DFT results

Nb8As5P3 [P1]
functional: PBEsol
electronic density of states near the Fermi level (within about 0.4 eV): 0.285 states/eV per atom